DFT results

- rs-MgO (16-f.u. supercell, 4 Mg replaced with Be), (001) film in coherent epitaxy on NbN, one quasi-random atomic arrangement of symmetry P1: DFT-LDA (remark: not checked against measurements; the rock-salt cell is far from its ideal form) average in-plane stress (tensile positive) 0.6 GPa